Simulation summary

We ran r²SCAN+rVV10 on a C atom (in a molecule with no bond to the surface; bonded to 2 H and 2 C) of intact adsorbed EtCOOH on β-Si3N4(0001) with 6.0 NH2 and 6.0 NH per nm² (coverage 0.67 per nm²) and found that its shortest bond length C-H is 1.09 Å, its longest bond length C-H is 1.10 Å, its shortest bond length C-C is 1.51 Å, its longest bond length C-C is 1.52 Å and its height above the adsorbate-free surface's top heavy atom is 3.3 Å.

When a C atom (in C2H6N; bonded to 3 H and N; C-N 1.43 Å) of reacted ZrCp(NMe2)3 (split into C9H17N2Zr (on Al and N) and C2H6N (on Al)) on clean (10-10) surface of AlN (0.59 nm⁻² coverage) is calculated with r²SCAN+rVV10 (remark: other products may be lower), the shortest bond length C-H is 1.10 Å, the longest bond length C-H is 1.15 Å and the height above the adsorbate-free surface's top heavy atom is 2.2 Å.